When the C–Zn complex (C(N)–Zn(Al)) in AlN (charge -1, spin 1/2, about C3v symmetry, nucleus: C with 3 Al at 1.91 Å and 1 Zn at 2.12 Å, part of the defect and with the most spin) is calculated with PBEsol on HSE06 geometries, the A_iso(¹³C) is 28.2 MHz, the b(¹³C) (where A∥ = a + 2b) is 45.1 MHz and the site spin magnetisation (Voronoi-cell integration) is 0.517 electrons. When an O atom (bonded to 2 Ga and 1 Zn at 1.82 to 2.06 Å) (the lower in coupling of 2 such) in amorphous Ga-Zn oxide (Ga:Zn = 5:1) (defect-free, quenched sample 4) is calculated with HSE06 on r2SCAN geometries (remark: such values missed their lab check; a learned potential made the glass), the ¹⁷O quadrupole coupling C_Q (eQV_zz/h) is -3.55 MHz. When the dissociation of HfBr3* into HfBr2* and Br* on the Si-terminated HfSi(210) surface (lattice parameters b < c < a) is calculated with r2SCAN+rVV10//rev-vdW-DF2 (remark: this method puts whole depositions too far uphill), the reaction energy with each species adsorbed separately is 0.62 eV. We ran rev-vdW-DF2//r2SCAN+rVV10 on the reaction Al* + 3 F* + 3 Ga(NMe2)3(g) → Al vacancy + Al(NMe2)3(g) + 3 GaF(NMe2)2(g) at a top Al atom (originally bonded to 5 F) on α-phase AlF3(11-20) (1.39 nm^2 surface supercell) (remark: r2SCAN+rVV10 missed its lab check on which materials etch) and found that its overall reaction energy, normalised to the number of atoms removed is 4.47 eV. We ran PBEsol ΔSCF on r2SCAN geometries on As on B's site next to Si on B's site in cubic BAs (F-43m) (charge -1, atom: As with 4 As at 2.38 to 2.72 Å and 1 Si at 2.52 Å, part of the defect) (remark: such values missed their lab check; one k-point can split like atoms by about 0.3 eV) and found that its binding-energy shift of the As 3d photoemission peak from its position in the defect-free material is -1.31 eV. When an O atom (bonded to 3 Ga; 2.84 Å from the defect) at interstitial H (charge -1; as H on metal; nearest metals Ga at 1.6 Å, Ga at 2.9 Å, In at 3.4 Å, In at 3.4 Å and Ga at 3.5 Å) in amorphous In-Ga-O with In:Ga = 1:5 is calculated with LAK on r2SCAN geometries (remark: such values missed their lab check; a learned potential made the glass; usually not the lowest form at this charge), the ¹⁷O quadrupole coupling C_Q (eQV_zz/h) is 6.25 MHz. We ran HISS on the O–vacancy complex (O(C)–V(C)) in C (Fd-3m) (total magnetic moment 1 μB for q = +1 and 2 μB for q = 0) (remark: may be a broken-symmetry spin state; such values missed their lab check) and found that its vertical transition energy for radiative electron capture, initial charge state +1 is 3.74 eV, its vertical absorption energy for exciting an electron from the defect at charge 0 to the conduction band is 3.98 eV, its Eem for hole capture at q = 0 (vertical, if radiative) is 2.04 eV and its vertical photoionization energy for hole emission from charge state +1 is 2.28 eV. We ran HSE06 on r2SCAN geometries on a Ga atom (bonded to 4 O; 3.66 Å from the defect) at an O vacancy holding one H (charge +1; as H on metal; the missing O was bonded to 1 In and 2 Zn; nearest metals Zn at 1.9 Å, Zn at 2.0 Å, In at 2.1 Å, In at 3.3 Å and Ga at 3.4 Å) in amorphous InGaZnO_x (In/Ga/Zn molar ratio 3/1/2) (remark: such values missed their lab check; a learned potential made the glass) and found that its gallium-71 quadrupolar coupling C_Q is -10.7 MHz. When the vapor-phase conversion of RuCl4 into RuH(OH)Cl4 via H2O oxidative addition is calculated with PBE0-D3(BJ)//ωB97X-D3(BJ) (remark: the same calculation in ωB97M-V missed its lab check on activation energies; the saddle lies below the product; a ground state's spin is unsure; spin-contaminated), the transition-state enthalpy relative to the separated reactants at 298 K for the triplet pathway is 233.4 kJ/mol. When gaseous MoH2F4 (name: tetrafluorodihydridomolybdenum) is calculated with binary-encounter-Bethe (BEB) theory on G0W0 levels//ωB97X-D3(BJ) (remark: not checked against measurements), the σ_ion (total, electron impact, 200 eV) is 8.92 Å², the σ_ion (total, electron impact, 500 eV) is 5.83 Å² and the σ_ion (total, electron impact, 1000 eV) is 3.70 Å². When an O atom (neighbours Ga at 1.79 Å (which has 4 O), Ga at 1.80 Å (4 O)) in amorphous Ga-Zn-O with Ga:Zn = 1:1 (defect-free quenched model 8 in its rearranged, lower-energy state, convolved with a 1 eV broadening function, energy axis calibrated on the observed ZnO peak) is calculated with r2SCAN with a full core hole (remark: such values missed their lab check; a learned potential made the glass), the energy position of peak 5 of 5 in the O K-edge X-ray absorption near-edge structure is 547.4 eV. When the B–Sc complex (B(Ga)–Sc(Ga)) in GaN (charge +1, spin 1/2, about Cs symmetry, nucleus: Ga with 4 N at 1.94 to 1.95 Å, 3.49 Å from the atom with the most spin) is calculated with PBEsol on HSE06 geometries (remark: the isotropic part lacks core polarization), the ⁶⁹Ga isotropic hyperfine coupling is -14.2 MHz and the axial hyperfine coupling constant b of ⁶⁹Ga (with A∥ = a + 2b) is 0.59 MHz.